Calculated properties

FePt₂ intermetallic (space group Cmcm, no. 63)
functional: DFT (r2SCAN)
μ_0M: 1.08 T
spin polarization of the density of states at the Fermi level: -38 %

sodium thallium vanadium fluoride (NaTl₂V₃F₁₂) (space group R-3m, no. 166)
functional: r²SCAN+U
avg. spin mag. moment per V (own + induced): 2 μ_B

barium gadolinium molybdenum oxide (Ba₃Gd₂MoO₉) (space group C2/c, no. 15)
functional: DFT (r2SCAN)
principal component of the electric field gradient at the gadolinium site: 2.23 ×10²¹ V/m²
(V_xx − V_yy)/V_zz at the Gd site: 0.11
unsigned quadrupole coupling constant (QCC) of Gd: 68.3 MHz
Gd NQR frequency ν_NQR (highest line): 34.2 MHz
principal component of the electric field gradient at the molybdenum site: 1.92 ×10²¹ V/m²
(V_xx − V_yy)/V_zz at the Mo site: 0.77

chromium oxide (Cr₃O₄) (space group I4₁/amd, no. 141)
functional: hybrid DFT (HSE06)
largest magnitude of the magnetisation integrated over one Cr-centred atomic sphere: 3.05 μ_B